First-principles data

Calculations on a surface Zr atom (bonded to 6 O, and to N of the adsorbate; 1.5 Å below the adsorbate-free surface's top heavy atom; one of 2 alike) beside the adsorbed product of the step O-H* + Hf(NMe2)4 → O-Hf(NMe2)3* + HNMe2 on monoclinic ZrO2(-111) hydroxylated to 4.5 bridged OH groups/nm² (adsorbate coverage of 0.75 per nm²) with PBEsol ΔSCF on r²SCAN+rVV10 geometries (remark: its lab check passed, but had no case like this; the product may have lower forms; less sure for a transition metal in a compound) yield an EB(Zr 3d5/2) − EB(substrate Zr 3d5/2) of -0.08 eV.

With r²SCAN ΔSCF on r²SCAN+rVV10 geometries, we obtain for a Zr atom (in C4H13N2OZr; bonded to 2 N and O, and to 2 O of the surface) of the adsorbed product of the step O-Zr(NMe2)3* + H2O → O-Zr(NMe2)2(OH)* + HNMe2 (earlier: Zr(NMe2)4 binds at O-H and loses NMe2 as HNMe2) on hydroxylated α-cristobalite SiO2(101) (single silanols, 4.9 OH/nm²) (adsorbate coverage of 0.61 per nm²) (remark: not checked against measurements; the product may have lower forms; less sure for a transition metal in a compound) a core-level Zr 3d5/2 binding-energy shift (relative to Zr bonded to 4 N in gaseous Zr(NMe2)4) of 1.82 eV, an initial-state part of the Zr 3d5/2 shift (relative to Zr bonded to 4 N in gaseous Zr(NMe2)4) of 2.04 eV and a final-state (screening) part of the Zr 3d5/2 shift (relative to Zr bonded to 4 N in gaseous Zr(NMe2)4) of -0.22 eV.